DFT results

Crystal	Space group	Case	Functional	Result
Sc3AlO	Pm-3m	-	HSE03	density of states within about 0.2 eV of the Fermi level 0.557 states/eV per atom
TaIr₂	Fd3̄m	on the lattice of TaCo2	HSE	density of states within about 0.2 eV of the Fermi level 0.774 states/eV per atom; shear modulus (Hill average) 234.8 GPa; Young's modulus (Hill average) 625.1 GPa; elastic constant C11 855.1 GPa; elastic constant C12 496.8 GPa; elastic constant C44 281.4 GPa